Calculated properties

Calculations on the sodium lithium lutetium sulfide Na2LiLu3S6 (space group C2/m) with vdW-DF-C09 yield a calculated E_g of 2.0 eV.
Calculations on CaCdOTe (space group P6_3mc) with PBEsol yield a K_0 of 52 GPa.
Calculations on RbTlPdF3Br (space group Pm) with r²SCAN+SOC (remark: doubtful) yield a m_h* (harmonic average over directions) of 2.462 m_0.
Calculations on intermetallic AgGaAl5 (space group P4/mmm) with HISS+SOC (remark: doubtful) yield a density of states N(E) averaged over approximately E_F ± 0.2 eV of 0.334 states/eV per atom.
With r2SCAN, we obtain for the tantalum niobium nitride TaNbN (space group P4/nmm) an average volume per atom of 13 Å³/atom.
Experimentally, SrSiO3 (C2/c) at ambient pressure has a static permittivity of 7 (approximate value). Calculations on cubic perovskite SrSiO3 (at 10 GPa) with r2SCAN yield a static dielectric constant κ of 16.
With HSE06, we obtain for Fr2WOCl5 (space group I4mm) (at 4 GPa) a calculated E_g of 0.0 eV.
Calculations on TiMoN (space group P4/nmm) with PET-OMat-S (machine-learned potential) yield a ΔE_f of -1.1 eV/atom.
With HSE06, we obtain for PbMgSnHgTe4 (space group P2/m) a calculated E_g of 0.0 eV.
Calculations on Cs4Li4Te3Se (space group I4mm) with PBEsol yield a m_h* (harmonic average over directions) of 0.750 m_0, a Voigt–Reuss–Hill shear modulus of 10.22 GPa, a VRH Young's modulus of 25.60 GPa, an elastic constant C11 of 40.24 GPa and an elastic constant C12 of 2.06 GPa.
With LDA, we obtain for the rubidium iridium selenide RbIrSe2 (space group R3m) (on the lattice of KIrSe2) a calculated E_g of 0.8 eV.
Calculations on intermetallic Ta3W2 (space group I4/mmm) (on the lattice of Ta3Nb2) with r²SCAN+SOC yield a density of states N(E) averaged over approximately E_F ± 0.2 eV of 0.921 states/eV per atom.
Calculations on Pb4SeS2Te (space group C2/m) with HSEsol yield a K_0 of 56 GPa.
Calculations on intermetallic Ba2SrBi2 (space group P-3m1) with PBEsol yield an average volume per atom of 43 Å³/atom.
With HSE06, we obtain for Zr2CN (space group I4_1/amd) a density of states N(E) averaged over approximately E_F ± 0.2 eV of 0.195 states/eV per atom.
With HSE06, we obtain for intermetallic MgZr2Pd3 (space group P4/mmm) a ΔE_f of -0.7 eV/atom.